First-principles data

a vacuum-separated Hf<sub>0.5</sub>Zr<sub>0.5</sub>O<sub>2</sub> (111) slab containing 5 cation planes and constructed from the non-centrosymmetric orthorhombic structure (space group Pca2_1) (polar axis along c, alternating Hf and Zr planes, 4 H<sub>2</sub>O adsorbed on each surface and 1 H⁺ transferred from the positive to the negative surface per 45 Å² cell) was studied in r2SCAN+rVV10 (remark: not checked against measurements), where its deviation of the cation interplanar spacing d_1,2 from its bulk value (planes indexed from the surface with positive polarization charge) equals -0.6 %.